Calculations on Cu$_2$HgSiSSe$_3$ in Cm, no. 8 with r2SCAN+D3(BJ)+SOC yield a direction-averaged hole mass m$_h$ (harmonic mean) of 0.267 m0.